Calculated properties

Calculations on Tl<sub>2</sub>NiAsF<sub>6</sub> [P-1, triclinic] with r²SCAN+U shifted to the HSE06 gap yield a calculated optical absorption onset relative to E<sub>g</sub> of 0.25 eV, an E<sub>onset</sub> (direct absorption, α = 10/μm) of 2.25 eV, an α at 589 nm (direct transitions only) of 0.00 per μm and a photovoltaic efficiency limit of a 0.5 μm film from direct optical transitions of 4.8 %.

With r2SCAN, we obtain for CaAg2GaAl [Imm2] a bulk modulus K of 64 GPa.

With r²SCAN+rVV10 shifted to the HSE06 gap, we obtain for C<sub>8</sub>H<sub>5</sub>Br<sub>3</sub>FNO [P-1, triclinic] a principal refractive index at 589 nm (56° from b) of 1.76, a principal refractive index at 589 nm (37° from b) of 1.93 and a refractive index at 589 nm in a direction 35° from the a axis of 2.01.

With r²SCAN+rVV10, we obtain for Li<sub>3</sub>(TeO<sub>3</sub>)(OH) [P2<sub>1</sub>/m, monoclinic] a formation energy from the elements of -1.76 eV/atom.

Calculations on HfMn<sub>2</sub>B<sub>2</sub> [I4/mmm, tetragonal] with r2SCAN yield a V/N of 10.9 Å³/atom.

With r²SCAN + spin-orbit coupling, we obtain for TlTiWO<sub>5</sub>F [Ima2, orthorhombic] a spin splitting of the valence band of 12 meV, a conduction-band spin splitting of 87 meV and a spin-splitting strength α in the conduction band of 0.27 eV Å.

With r2SCAN, we obtain for La5Mg8Ge8 [C2/m] a number of electrons in occupied 5d states per La atom of 2.2, a mean energy of the filled lanthanum 5d states measured from the Fermi level of -2.71 eV, a number of electrons in occupied 4f states per La atom of 0.2, a mean energy of the filled lanthanum 4f states measured from the Fermi level of -1.80 eV, a number of electrons in occupied 4s states per Ge atom of 1.5 and a mean energy of the filled germanium 4s states measured from the Fermi level of -8.71 eV.

With r²SCAN+rVV10, we obtain for Ru<sub>3</sub>(CO)<sub>6</sub>Cl<sub>6</sub>·8H<sub>2</sub>O [P-1, triclinic] a number of electrons in occupied 4d states per Ru atom of 6.8, a centre of gravity of the occupied Ru 4d states with respect to the top of the valence band of -4.21 eV, a number of electrons in occupied 1s states per H atom of 0.4, a centre of gravity of the occupied H 1s states with respect to the top of the valence band of -9.95 eV, a number of electrons in occupied 2p states per C atom of 2.0 and a centre of gravity of the occupied C 2p states with respect to the top of the valence band of -8.68 eV.

Calculations on BaAg<sub>6</sub>F<sub>12</sub> [R-3m, rhombohedral] with r²SCAN shifted to the HSE06 gap yield a RI (long-wavelength limit) of 4.82, a clamped-ion dielectric permittivity ε(∞) of 23.2, a zero-frequency electronic birefringence Δn(0) of 4.350, a Δn at 589 nm of 0.934, an E<sub>onset</sub> (direct absorption, α = 1/μm) of 0.55 eV and a calculated optical absorption onset relative to E<sub>g</sub> of 0.04 eV.

With r2SCAN, we obtain for Y<sub>3</sub>Ir<sub>2</sub>Al<sub>9</sub> [Immm, orthorhombic] an average Bader charge of Y of 1.56 e, an average Bader charge of Ir of -4.40 e and an average Bader charge of Al of 0.46 e.

With r2SCAN, we obtain for SrMg<sub>2</sub>In<sub>2</sub> [P4/nmm, tetragonal] an interband contribution to ε<sub>2</sub> at 0.5 eV of 63, an interband contribution to ε<sub>2</sub> at 0.75 eV of 23, an interband contribution to ε<sub>2</sub> at 1 eV of 21, an interband contribution to ε<sub>2</sub> at 1.25 eV of 19, an interband contribution to ε<sub>2</sub> at 1.5 eV of 12 and an interband contribution to ε<sub>2</sub> at 2 eV of 15.

Calculations on Cm(NO3)(SO4)·3H2O [P21/m] with r²SCAN+rVV10 yield an effective mass of electrons of 5.60 m0.

With r²SCAN+U, we obtain for SrMgCr(PO<sub>4</sub>)<sub>2</sub> [P-1, triclinic] a formation energy from the elements of -2.82 eV/atom.

Calculations on rock-salt LaN [Fm-3m] with HSE06 yield a calculated E<sub>g</sub>^dir of 0.79 eV, a calculated band gap with SOC of 0.65 eV and a calculated direct band gap with SOC of 0.65 eV.

With HSE06, we obtain for Sr2TeF2 [I4/mmm] a calculated E<sub>g</sub>^dir of 3.47 eV, a calculated band gap with SOC of 3.09 eV and a calculated direct band gap with SOC of 3.20 eV.

Calculations on VNi<sub>7</sub>As<sub>2</sub> [I4/mmm, tetragonal] with r2SCAN yield a volume dependence of the magnetic moment, ∂ln m/∂ln V of 2.23 and a bulk modulus B of 185 GPa.

With r²SCAN+rVV10, we obtain for CsKNpS<sub>3</sub> [C2/c, monoclinic] a V/N of 33.8 Å³/atom.

Calculations on Tl<sub>2</sub>Cr<sub>2</sub>AsS<sub>6</sub> [C2/m, monoclinic] with r2SCAN yield a net magnetic moment μ of 0.00 μB/atom.

Calculations on tetragonal CeCo₉Ge₄ [I4/mcm] with r2SCAN yield a formation energy from the elements of -0.19 eV/atom.

Calculations on PdSiSb [P2<sub>1</sub>/c, monoclinic] with r2SCAN yield an average imaginary part of the interband relative permittivity (800–2500 nm) of 26.

With r2SCAN, we obtain for Zr2VCo2 [Immm] an average QTAIM atomic volume of Zr of 14.9 Å^3, an average QTAIM atomic volume of V of 13.4 Å^3 and an average QTAIM atomic volume of Co of 17.8 Å^3.

Calculations on Zr<sub>2</sub>Ta<sub>3</sub>Ga<sub>4</sub> [P2<sub>1</sub>/c, monoclinic] with r2SCAN yield a bulk modulus K of 161 GPa.

Calculations on In<sub>3</sub>Bi [I4/mmm, tetragonal] with r²SCAN+rVV10 yield an interband contribution to ε<sub>2</sub> at 0.5 eV of 98, an interband contribution to ε<sub>2</sub> at 0.75 eV of 67, an interband contribution to ε<sub>2</sub> at 1 eV of 62, an interband contribution to ε<sub>2</sub> at 1.25 eV of 53, an interband contribution to ε<sub>2</sub> at 1.5 eV of 44 and an interband contribution to ε<sub>2</sub> at 2 eV of 23.

Calculations on Sr<sub>2</sub>ScRhO<sub>6</sub> [Fm-3m, cubic] with r2SCAN yield an interband contribution to ε<sub>2</sub> at 3 eV of 0.48 and an interband contribution to ε<sub>2</sub> at 5 eV of 4.0.